[DD-PBE0 on HSE06 geometries] 4H-carborundum (P63mc), boron interstitial, 4H polytype, charge 0, spin 1/2, about Cs symmetry, nucleus: C with 4 Si at 1.88 to 1.91 Å, 2.99 Å from the atom with the most spin (remark: this charge is never the stable one): isotropic HFCC for ¹³C = 11.7 MHz, b(¹³C) (where A∥ = a + 2b) = 0.91 MHz, Voronoi atomic spin population ρ = 0.009 electrons
[PBEsol on HSE06 geometries] C (Fd-3m), As on C's site, charge 0, spin 1/2, about C3v symmetry, nucleus: C with 4 C at 1.52 to 1.56 Å, 2.55 Å from the atom with the most spin, mean of 3 alike (remark: the cell is far too small for this state): isotropic HFCC for ¹³C = 33.2 MHz, b(¹³C) (where A∥ = a + 2b) = -0.11 MHz, Voronoi atomic spin population ρ = 0.015 electrons